DFT results

## HfS2 (P-3m1) with 11.1% Re substitution for Hf (1.7×10²¹ cm⁻³), bulk layered structure, periodically repeated neutral impurities, r2SCAN+rVV10 lattice of the pure host, spin-orbit coupling not included
HSE06 on r²SCAN+rVV10 geometries results
remark: not checked against measurements
E − E_VBM of the second-lowest minority-spin Re d level in the conduction band, band average: 3.62 eV
lowest energy of the second-lowest minority-spin Re-d-like band in the conduction band above the valence band maximum: 3.62 eV
E_top of the second-lowest minority-spin Re-d resonance in the conduction band, relative to the valence-band maximum: 3.63 eV
filling of the second-lowest minority-spin Re d level in the conduction band: 0.0 %
share of the second-lowest minority-spin Re d level in the conduction band residing on Re: 35 %

## β-Ga2O3 (C2/m) with 4.17% Re occupancy of the Ga sublattice (N_Re = 1.6×10²¹ cm⁻³), ordered neutral dopants, site CN = 6 (O neighbors), undoped-host lattice (r2SCAN), site sym. m, w/o SOC
LAK on r²SCAN geometries results
remark: not checked against measurements; dopant states pin the Fermi level, so the carrier count is an estimate
E − E_VBM of the second-lowest minority-spin Re d level in the conduction band, band average: 5.36 eV
lowest energy of the second-lowest minority-spin Re-d-like band in the conduction band above the valence band maximum: 5.17 eV
E_top of the second-lowest minority-spin Re-d resonance in the conduction band, relative to the valence-band maximum: 5.56 eV
filling of the second-lowest minority-spin Re d level in the conduction band: 0.0 %
share of the second-lowest minority-spin Re d level in the conduction band residing on Re: 73 %